Sc₂PdSi₂ (No. 12), +2.4% uniaxial strain along [001] | r²SCAN | strain energy per atom: 4.974 meV atom⁻¹ | applied uniaxial stress (σ > 0 for tension): 3.849 GPa
SnS (No. 11), +1.5% biaxial strain in the (010) plane | PET-MAD-S 1.6 (machine-learned potential) | strain energy per atom: 1.317 meV atom⁻¹ | average in-plane stress (tensile positive): 0.529 GPa
alpha-AgSbS₂ (No. 15), +2.4% biaxial strain in the (100) plane, other dimensions held | PET-OMat-S (machine-learned potential) | strain energy per atom: 3.562 meV atom⁻¹ | average in-plane stress (tensile positive): 0.852 GPa
α2-Ti₃Al, +1.8% shear strain between [1-100] and [0001] | HSE (remark: doubtful: the cells may be in different spin or electronic states, so their differences needn't come from the stated change) | strain energy per atom: -0.087 meV atom⁻¹
ordered W₁.₅Mo₁.₅Ni (No. 99), +3% shear strain between [001] and [110] | EAM (force field) | strain energy per atom: 3.185 meV atom⁻¹ | shear stress σs: 2.159 GPa
Ni₃Au₂Zn₃ (No. 115), -0.75% uniaxial strain along [001] | CHGNet 0.3.0 (machine-learned potential) | strain energy per atom: 0.103 meV atom⁻¹ | applied uniaxial stress (σ > 0 for tension): -0.312 GPa
C6Al2Cl10N2S4 (P-1), +2% uniaxial strain along [001] | rVV10 | strain energy per atom: 0.208 meV atom⁻¹ | applied uniaxial stress (σ > 0 for tension): 0.158 GPa
rhombohedral Bi2Se3 (R-3m), +1% uniaxial strain along [11-20] | GFN1-xTB (tight binding) | strain energy per atom: 0.403 meV atom⁻¹ | applied uniaxial stress (σ > 0 for tension): 0.502 GPa
W₄IrPt₃ (No. 42), +1.6% uniaxial strain along [010], other dimensions held | PET-OMat-S (machine-learned potential) | strain energy per atom: 6.922 meV atom⁻¹ | applied uniaxial stress (σ > 0 for tension): 8.837 GPa
C4H10N2S4 (P21/c), +3% shear strain between [010] and [001] | PET-OMat-S+D3(BJ) (machine-learned potential) | strain energy per atom: 0.714 meV atom⁻¹ | shear stress σs: 0.614 GPa
A15 Ti₃Ir, +2.25% uniaxial strain along [110], other dimensions held | r2SCAN-L | strain energy per atom: 2.171 meV atom⁻¹ | applied uniaxial stress (σ > 0 for tension): 3.654 GPa
ordered InAs₀.₈₇₅Sb₀.₁₂₅ (No. 146), -1.5% uniaxial strain along [11-20] | GGA-PBEsol | strain energy per atom: 1.292 meV atom⁻¹ | applied uniaxial stress (σ > 0 for tension): -1.034 GPa